V6MoAl [Amm2]
functional: r²SCAN
width of the photon-energy range with hyperbolic dispersion: 0.00 eV
mean imaginary dielectric constant ε₂ due to interband transitions at wavelengths of 800 to 2500 nm: 60

PdZn15 [P-6m2]
functional: r²SCAN
width of the photon-energy range with hyperbolic dispersion: 0.00 eV
mean imaginary dielectric constant ε₂ due to interband transitions at wavelengths of 800 to 2500 nm: 38

Au7Al5 [C2/m]
functional: r²SCAN
width of the photon-energy range with hyperbolic dispersion: 0.00 eV
mean imaginary dielectric constant ε₂ due to interband transitions at wavelengths of 800 to 2500 nm: 53

Ca2Mg2Al15 [R-3m]
functional: r²SCAN
width of the photon-energy range with hyperbolic dispersion: 0.00 eV
mean imaginary dielectric constant ε₂ due to interband transitions at wavelengths of 800 to 2500 nm: 78

Ca8Au2Al [C2/m]
functional: r²SCAN
width of the photon-energy range with hyperbolic dispersion: 0.00 eV
mean imaginary dielectric constant ε₂ due to interband transitions at wavelengths of 800 to 2500 nm: 40

HfNb2Ge [Cmcm]
functional: r²SCAN
width of the photon-energy range with hyperbolic dispersion: 0.00 eV
mean imaginary dielectric constant ε₂ due to interband transitions at wavelengths of 800 to 2500 nm: 47

SrPd2GaGe [P4/nmm]
functional: r²SCAN
width of the photon-energy range with hyperbolic dispersion: 0.00 eV
mean imaginary dielectric constant ε₂ due to interband transitions at wavelengths of 800 to 2500 nm: 35

ScZrMnNi3 [R3m]
functional: r²SCAN
width of the photon-energy range with hyperbolic dispersion: 0.00 eV
mean imaginary dielectric constant ε₂ due to interband transitions at wavelengths of 800 to 2500 nm: 46